Computed values

PET-MAD-S 1.6 (machine-learned potential) predicts that Au₃BaSi (space group No. 160) has a total-energy difference E − E_I4mm of -1.06 meV/atom.